Calculated properties

| Compound | Case | Theory | Remark | Result |
|---|---|---|---|---|
| hydroxylated β-Ga2O3(010), with 5.8 terminal OH and 5.8 bridging OH per nm² | surface Ga atom (bonded to 5 O, and to O of the adsorbate; 1.7 Å below the adsorbate-free surface's top heavy atom) beside reacted HCOOH (split into CHO2 (on Ga) and H (on O)), coverage 0.73 per nm² | r2SCAN ΔSCF on r2SCAN+rVV10 geometries | its lab check passed, but had no case like this; other products may be lower | Ga 2p3/2 core-level shift with respect to the substrate line -0.02 eV; Ga 2p3/2 core-level shift excluding final-state screening, relative to the same line of the substrate -0.26 eV; final-state term of ΔEB(Ga 2p3/2) relative to the substrate peak 0.24 eV |
| bare (10-10) face of GaN | surface Ga atom (bonded to 3 N, and to P of the adsorbate; 0.1 Å below the adsorbate-free surface's top heavy atom) beside intact adsorbed PH3, θ = 1.01 nm⁻² | PBEsol ΔSCF on r2SCAN+rVV10 geometries | its lab check passed, but had no case like this | Ga 2p3/2 core-level shift with respect to the substrate line 0.39 eV |